tetragonal Rb5Cl4I(100) (I4/mmm), 9.6 Å thick film by HSE -> computed smallest direct gap 4.063 eV
MgCuP (P4/nmm), (001) surface, 12.2 Å film by DFT-LDA (remark: doubtful: the gap is so narrow that the bands may be crossed or inverted) -> computed smallest direct gap 0.070 eV
In2AlNP2 (Imm2) by HSE -> computed smallest direct gap 0.720 eV
BaZnGe, (11-20) film, about 9 Å thick, with Sr for the outermost Ba by GGA-PBEsol (remark: doubtful: the gap is so narrow that the bands may be crossed or inverted) -> computed smallest direct gap 0.105 eV
MgPbSnSe3 (P3m1) by GW (G₀W₀@r²SCAN) -> computed smallest direct gap 0.593 eV
orthorhombic Cd3HgSe4 (Pmn2_1) by HISS -> computed smallest direct gap 1.472 eV
orthorhombic AgNO3 (silver nitrate) (P2_12_12), (001) face, 15.3 Å thick film by r²SCAN -> computed smallest direct gap 2.513 eV
trigonal Ga3BN2P2(11-20) (P3m1), 6.7 Å thick film by r²SCAN -> computed smallest direct gap 1.515 eV